{"formula": "V₈WGe", "sg": "#166", "xc": "r²SCAN", "bulk modulus B [GPa]": 163}
{"formula": "Mg₃MoN₄", "sg": "#11", "case": "(100) surface", "xc": "r²SCAN", "IP [eV]": 5.13}
{"formula": "LiNi₂Ga₃O₇", "sg": "#12", "xc": "r²SCAN+U", "largest atomic magnetic moment [Bohr magnetons]": 1.62, "saturation magnetisation μ_0M_s [T]": 0.00, "abs(P(EF)) [%]": 0.00, "energy of the lowest non-ferromagnetic order relative to the ferromagnetic state [meV per magnetic atom]": -44}
{"formula": "SrYCuFeO5", "sg": "P4mm", "xc": "r²SCAN+U", "bulk modulus B [GPa]": 130}
{"formula": "FeOs₄AlB₂", "sg": "#187", "case": "double counting: fixed, kelvin: 600", "xc": "r²SCAN+DMFT at 600 K with a fixed double counting, paramagnetic", "paramagnetic DMFT band gap [eV]": 0.0, "max. local √⟨m_z²⟩ (DMFT) [Bohr magnetons]": 2.14}
{"formula": "Li₆FeCr(CO₃)₂(PO₄)₂", "sg": "#6", "xc": "r²SCAN+U", "volume per atom [Å³/atom]": 10.3}
{"formula": "Sr₁₅Ti₆Tc₄O₃₅", "sg": "#71", "xc": "r²SCAN", "volume per atom [Å³/atom]": 13.1}
{"formula": "Sr₂LaSi", "sg": "#14", "xc": "r²SCAN", "remark": "the magnetic order is undecided", "largest atomic magnetic moment [Bohr magnetons]": 0.17, "saturation magnetisation μ_0M_s [T]": 0.00, "abs(P(EF)) [%]": 0.00, "energy of the lowest non-ferromagnetic order relative to the ferromagnetic state [meV per magnetic atom]": -3}